Simulation summary

The band of the symmetric Mo-Cl stretch of Cl bonded to Mo (one mode per cell) at the reacting site before the step O-MoCl4* + H2S → O-MoCl3(SH)* + HCl (earlier: MoCl5 binds at O-H and loses Cl as HCl) on Q³ α-cristobalite SiO$_{2}$(101) surface (4.9 SiOH nm⁻²) (1.6 nm² cell) was studied in rev-vdW-DF2, where its average length of the stretching bonds equals 2.263 angstrom.